amorphous As31Ag11S58 by r2SCAN+rVV10 (remark: a learned potential made the glass; its conductivities tend to be high) -> minimum thermal conductivity at 300 K (Cahill-Pohl model) 0.39 W/(m K), high-temperature minimum thermal conductivity (Cahill model) 0.40 W/(m K), speed of sound (longitudinal) 2.93 km s⁻¹, v_T 1.56 km s⁻¹
amorphous Ge0.18Si0.12Te0.7 by r2SCAN+rVV10 (remark: a learned potential made the glass; its conductivities tend to be high) -> minimum thermal conductivity at 300 K (Cahill-Pohl model) 0.24 W/(m K), high-temperature minimum thermal conductivity (Cahill model) 0.25 W/(m K), speed of sound (longitudinal) 2.23 km s⁻¹, v_T 1.25 km s⁻¹